MgSeO<sub>3</sub> [Pnma]; SCAN (remark: doubtful: it includes the strain energy of another functional's geometry); formation energy from the elements: -1.86 eV per atom; vs experiment: MgSeO3 (amorphous): formation enthalpy -892.22 kJ/mol (298 K)
Hf<sub>4</sub>GaGeC<sub>2</sub> [P-6m2], (11-20)-oriented surface, 4.9 Å thick film; r2SCAN meta-GGA; average DOS within approximately ±0.2 eV of the Fermi level: 0.721 states/eV per atom
CdHgV<sub>2</sub>O<sub>6</sub> [P1]; DFT-LDA (remark: doubtful: it includes the strain energy of another functional's geometry); formation energy from the elements: -2.04 eV per atom
Mo<sub>3</sub>VS<sub>3</sub>Se<sub>5</sub> [P3m1], Al<sub>Mo</sub> (site 1 of 3), 1 out of 9; HSE06 hybrid DFT; average DOS within approximately ±0.4 eV of the Fermi level: 0.126 states/eV per atom; DOS spin polarization near E<sub>F</sub>: 6.78 %; total spin moment per cell: 6.107 μB; highest spin moment of any atom: 1.202 μB
Ti<sub>3</sub>Pd<sub>4</sub>In<sub>2</sub> [P-3m1]; r2SCAN meta-GGA; calculated band-gap energy: 0.00 eV
PbCdOCl<sub>2</sub> [P2<sub>1</sub>/c], (010)-oriented surface, 6.0 Å thick film; r²SCAN+rVV10; electron affinity χ: 3.24 eV
VH<sub>4</sub>O<sub>2</sub>Cl<sub>2</sub> [C2/m], Br<sub>Cl</sub>, 1 out of 10; DFT (PBEsol) (remark: not the ground state); substitution energy: 0.44 eV
Ni<sub>6</sub>GaAl<sub>5</sub> [Cmmm], (010)-oriented surface, 18.3 Å thick film; r2SCAN meta-GGA; average DOS within approximately ±0.2 eV of the Fermi level: 0.441 states/eV per atom